Calculated properties

Formula & Symmetry & System & Functional & Remark & Result \\
\hline
CsTi₅Se₈ & C2/m, no. 12 & As at the Se position (site 3 of 4), sublattice concentration 1/16 & r2SCAN & - & substitution energy E_sub 1.28 eV \\
θ-tantalum nitride & - & Mo at the Ta position, sublattice concentration 1/18 & PBEsol & - & substitution energy E_sub 1.49 eV \\
SrNiSi & P4/nmm & neutral Ni interstitial, 24-atom cell, from the pure elements & AM05 & doubtful: it includes the strain energy of another functional's geometry & energy of formation 0.61 eV \\
ScRuGa₃ & Pm-3m, no. 221 & - & LDA & - & electronic density of states near the Fermi level (within about 0.4 eV) 0.372 states/eV per atom \\
Al4PAsSb2 & I-4 & neutral Al vacancy, 40-atom cell & r2SCAN+D3(BJ) & - & calculated width of the largest electronic gap close to EF 0.906 eV; calculated electronic gap between occupied and empty levels 0.000 eV \\
bct tin & I4/mmm, no. 139 & (101)-oriented surface, 10.3 Å thick layer & WC & doubtful & electronic density of states near the Fermi level (within about 0.2 eV) 0.551 states/eV per atom \\
ZrNi₃Zn₂ & P-3m1, no. 164 & (10-10)-oriented surface, 3.6 Å thick layer & HSE06 & doubtful: it includes the strain energy of another functional's geometry & surface energy per unit area 1.70 J m⁻² \\
Ba₃LaO₄ & P-1, no. 2 & S at the O position (next to 4 Ba and 2 La), sublattice concentration 1/16 & r2SCAN & - & unit-cell edge length a 3.855 angstrom; lattice parameter b 6.734 angstrom; lattice parameter c 6.748 angstrom; average nearest-neighbor distance at the 6-coordinate dopant site 2.923 angstrom; volume change per atom 3.419 % \\
IrRh₂In₃ & Cmmm, no. 65 & (010)-oriented surface, 19.7 Å thick layer & PBEsol & - & electronic density of states near the Fermi level (within about 0.2 eV) 0.444 states/eV per atom \\
KLaNb2O6 & I-42m & - & PBEsol & - & electronic density of states near the Fermi level (within about 0.2 eV) 0.277 states/eV per atom \\
Al4CO4 & Cmc21 & Nb substituting for Al (site 3 of 3), 4.17% Nb & HISS & - & calculated electronic gap between occupied and empty levels 2.698 eV; total spin moment per cell 2 μB \\
CsTlTe & P3m1, no. 156 & - & TASK & doubtful & electron effective mass m* 1.02 m₀ \\